Simulation summary

* LuCo₂ (I4₁/amd): PBEsol mean separation ⟨d⟩ between lutetium and its 16 closest neighbors 2.913 Å